First-principles data

Formula, Space group, System, Theory, Remark, Result
NbIrZn, P-62m, -, vdW-DF-C09, -, density of states within about 0.2 eV of the Fermi level 0.827 states/eV per atom
TiVAl2, P4/mmm, -, WC, -, density of states within about 0.2 eV of the Fermi level 0.737 states/eV per atom; mean Fermi velocity 3.191 10⁵ m/s
CaZnGa2Al, I-4m2, +1.5% biaxial strain in the (001) plane, r2SCAN+SOC, -, "density of states within about 0.2 eV of the Fermi level 0.207 states/eV per atom; energy relative to the unstrained cell 3.688 meV/atom; mean in-plane stress, positive in tension 2.035 GPa"
Zr2CN, I41/amd, on the lattice of Ti2CN, HSE06 hybrid DFT, -, density of states within about 0.2 eV of the Fermi level 0.160 states/eV per atom
body-centered cubic Ba, -, +1.5% biaxial strain in the (001) plane, DFT (PBEsol), -, "density of states within about 0.2 eV of the Fermi level 1.293 states/eV per atom; mean Fermi velocity 3.724 10⁵ m/s; Drude plasma energy (mean over directions) 2.981 eV; Drude plasma energy (in the basal plane) 2.996 eV; Drude plasma energy (along c) 2.950 eV; resistivity times mean free path, ρλ (mean over directions) 23.25 10⁻¹⁶ Ω m²"
Mo2Ag2Cu, I4mm, -, mBEEF, -, density of states within about 0.2 eV of the Fermi level 0.662 states/eV per atom
PdAuCu, I4mm, -, LAK, doubtful: it relaxed to a cell whose proportions differ from the given one's by over 8%, density of states within about 0.2 eV of the Fermi level 0.269 states/eV per atom; mean Fermi velocity 9.242 10⁵ m/s
Ba2Sb, I4/mmm, -, DFT (PBEsol), doubtful, density of states within about 0.2 eV of the Fermi level 0.691 states/eV per atom
SrYPtGa, Amm2, -, WC, -, density of states within about 0.2 eV of the Fermi level 0.729 states/eV per atom; mean Fermi velocity 3.168 10⁵ m/s
TaCo2Al, P4/mmm, -, MS2, -, density of states within about 0.2 eV of the Fermi level 0.653 states/eV per atom; mean Fermi velocity 4.163 10⁵ m/s
Y2PdAg, P4/mmm, -, OFR2, doubtful, density of states within about 0.2 eV of the Fermi level 0.674 states/eV per atom
Fe6TlGe, P4/mmm, -, r2SCAN meta-GGA, -, density of states within about 0.2 eV of the Fermi level 0.497 states/eV per atom; spin polarisation near the Fermi level -16.72 %; largest spin moment on one atom 2.786 μB
MnAlSi, I4/mmm, on the lattice of MnGaSi, PBEsol+SOC, -, density of states within about 0.2 eV of the Fermi level 0.658 states/eV per atom
Ta2Zr2GeSi, P4mm, -, HSE06 hybrid DFT, -, density of states within about 0.2 eV of the Fermi level 0.480 states/eV per atom
HfIr3, Pm-3m, at 2 GPa, rSCAN, -, density of states within about 0.2 eV of the Fermi level 0.654 states/eV per atom; mean Fermi velocity 5.119 10⁵ m/s
Sr2Li2CoO2S2, I4/mmm, +0.75% uniaxial strain along [001], DFT (PBEsol), -, "density of states within about 0.2 eV of the Fermi level 0.291 states/eV per atom; spin polarisation near the Fermi level -68.87 %; largest spin moment on one atom 1.612 μB; energy relative to the unstrained cell 0.153 meV/atom; uniaxial stress, positive in tension 0.629 GPa"